First-principles data

According to r2SCAN, an O atom (of a hydroxyl; neighbours Ga at 1.85 Å (which has 4 O), In at 2.25 Å (4 O); H at 0.973 Å; 0.97 Å from the defect) at interstitial H (charge -1; as a hydroxyl; nearest metals Ga at 2.5 Å, Ga at 2.6 Å, In at 2.7 Å, In at 3.2 Å and Ga at 3.2 Å) in a-In-Ga-O (cation ratio In:Ga = 1:2) (remark: not checked against measurements; a learned potential made the glass; metals trap two of the electrons, and in HSE06 such forms are almost never as stable as charge +1; without the cell's charged background, about 0.2 eV higher per unit of positive charge; with the core hole its sign may differ) has an initial-state O 1s binding-energy shift (relative to its element's mean in the defect-free film) of 0.44 eV and an initial-state O 1s binding-energy shift (relative to the same atom without the defect) of 0.09 eV.
According to r2SCAN, NbAl3 (space group I4/mmm, No. 139) (D0₂₂ structure, equibiaxial tension in (001), normal direction relaxed) has a strain energy (at 12% biaxial strain) of 350.1 meV/atom, a strain energy (at 14% biaxial strain) of 447.0 meV/atom and a strain energy (at 16% biaxial strain) of 543.1 meV/atom.
At the DD-r2SCAN level, interstitial C (C_i) in 3C-SiC (space group F-43m, No. 216) (total magnetic moment 1 μB for q = +1 and 2 μB for q = 0) (remark: a lower electronic state was found; the spin is unsure; from an extrapolated curve; such barriers missed their lab check, and real ones can be far lower) shows a classical capture barrier from the configuration-coordinate curves (electron capture at charge +1) of 0.04 eV and a classical capture barrier from the configuration-coordinate curves (hole capture at charge 0) of 0.79 eV.
At the DD-PBE0 on HSE06 geometries level, rhenium on the tin site in rutile SnO₂ (space group P4₂/mnm) (charge +2, spin 1/2, about D2h symmetry) shows a net spin on all the O atoms of 0.17 electrons, a net spin on all the Re atoms of 0.77 electrons and a net spin on all the Sn atoms of 0.06 electrons.
When TiN (Fm-3m) is measured, the work function is 4.7 eV. According to PBEsol, the (112) face of TiN (space group Fm-3m, No. 225) (unreconstructed Ti-ended (111) vicinal, 2nd-lowest-energy edge termination (PBEsol, midway μ), minimum coordination 3 on Ti, off-stoichiometry of +0.33 N per step period relative to bulk and terraces) (remark: not checked against measurements) has a work function of 3.9 eV.
At the PBEsol level, the band of the rock of CH3 bonded to Si (mixed with the antisymmetric Si-C stretch of CH3 bonded to Si; the 2nd highest in wavenumber of 3 such; 2 modes per cell) at the reacting site before the step SiMe3* → SiMe2* + Me* (earlier: SiMe3(NMe2) dissociates at its bond to NMe2) on bare aluminum (111) substrate (computational cell 1.1 nm² in area) (remark: not checked against measurements) shows an infrared intensity (per cell, field normal to the surface) of 0.3 km/mol.
According to r2SCAN, a substitutional Mn impurity at the Ga site (Mn_Ga) in ZnInGaO4 (space group R3m, No. 160) (neutral defect with 4 unpaired electrons, host modeled as ordered) has a displacement of Mn from the lattice site of 0.01 Å.
At the r2SCAN+rVV10 level, layered hexagonal AlN, held flat, with Hf substituted on 6.25% of cation sites and 2.08% of cation sites left vacant for charge compensation (pinned to the wurtzite polymorph's (0001) surface mesh, biaxial in-plane strain of +1%, cation disorder from a single Al44Hf3N48 SQS) (remark: not checked against measurements) shows a lattice constant a of 3.170 Å and a lattice constant c of 4.427 Å.
According to r2SCAN+rVV10, the band of the up-and-down vibration of H bonded to three Ru (the higher in wavenumber of 2 such; 3 modes per cell) at the reacting site after the step SiH2* → SiH* + H* (earlier: SiH4 dissociates at its bond to H, then the fragment gives H to the face) on bare ruthenium (0001) substrate (computational cell 1.0 nm² in area) (remark: not checked against measurements; one H had left the Si atom beforehand, which the equation doesn't show; the product may have lower forms) has an infrared intensity (per cell, field normal to the surface) of 1.2 km/mol.
At the HSE06 level, a substitutional Ba impurity at the Hf site complexed with a substitutional W impurity at the Hf site (Ba_Hf–W_Hf) in monoclinic HfO2 (charge +1, spin 1/2, about C1 symmetry, nucleus: Hf with 7 O at 2.00 to 2.79 Å, 2.79 Å from the atom with the most spin) (remark: a lower, rearranged state exists) shows a net spin on the atom (in its Voronoi cell) of -0.010 electrons, a net p spin on the atom (in its PAW sphere) of -0.001 electrons and a net d spin on the atom (in its PAW sphere) of -0.008 electrons.
At the rev-vdW-DF2 level, the band of the Si-O stretch of OH bonded to Si (mixed with the bend of OH bonded to Si; motion of the slab's own bonds; the higher in wavenumber of 2 such; one mode per cell) at the reacting site after the step O-H* + SiH3(NiPr2) → O-SiH3* + HNiPr2 on amorphous SiO2 with 4.1 OH per nm² (1.5 nm² cell) (remark: not checked against measurements; one small patch, and a learned potential made the glass; the product may have lower forms) shows an infrared intensity (per cell, field normal to the surface) of 1.0 km/mol.
At the HSE06 on r2SCAN geometries level, an O atom (bonded to 3 In and 1 Ga; 3.31 Å from the defect) at an O vacancy holding two H (charge 0; as two H on metals; the missing O was bonded to 1 In and 2 Zn; nearest metals Zn at 2.0 Å, In at 2.0 Å, Zn at 2.3 Å, In at 3.2 Å and Ga at 3.5 Å) in amorphous In-Ga-Zn oxide (In:Ga:Zn = 3:1:2) (remark: such values missed their lab check; a learned potential made the glass) shows a quadrupole coupling C_Q of ¹⁷O of -1.31 MHz.
At the rev-vdW-DF2 level, Sb_2 on hydroxylated α-Al2O3(0001) (15.3 bridging OH nm⁻²) (lowest-lying isomer found, unreacted with the support) (remark: the same calculation in r2SCAN+rVV10 missed its lab check; the flat form isn't level) shows a binding energy per atom against isolated adatoms (positive if bound) of 1.32 eV, an energy to detach one atom as an isolated adatom of 2.64 eV and a binding energy per atom against free atoms (positive if bound) of 1.93 eV.
At the HSE06 ΔSCF on r2SCAN geometries level, a Ga atom (neighbours O at 1.88, 1.89, 2.02 and 2.06 Å; H at 1.66 Å; nearest metal Zn at 3.04 Å; 1.66 Å from the defect) at interstitial H (charge -1; as H on metal; nearest metals Ga at 1.7 Å, Ga at 1.8 Å, Ga at 2.6 Å, Zn at 2.7 Å and In at 3.1 Å) in amorphous 1:4:1 indium-gallium-zinc oxide (remark: not checked against measurements; a learned potential made the glass; usually not the lowest form at this charge; without the cell's charged background, about 0.2 eV higher per unit of positive charge) shows a core-level Ga 2p binding-energy shift (relative to its element's mean in the defect-free film) of -0.03 eV.
According to optB88-vdW//rev-vdW-DF2, Ni(CH2CHCH2)2 on Si-terminated NiSi2(111) with 7.8 Cl atoms per nm² preadsorbed (slab area 1.15 × 10⁻¹⁴ cm² per cell) (remark: the same calculation in rev-vdW-DF2 missed its lab check on clean surfaces; it may split as it lands; it binds differently on the clean surface) has a change in adsorption energy from the clean surface (positive if weaker) of 2.23 eV.
According to r2SCAN, an O atom (bonded to 1 In and 2 Zn at 1.83 to 2.08 Å) in amorphous 1:3:2 indium-gallium-zinc oxide (defect-free quenched configuration #8) (remark: such values missed their lab check; a learned potential made the glass) has a quadrupole coupling C_Q of ¹⁷O of 5.22 MHz and a field-gradient asymmetry η of 0.65.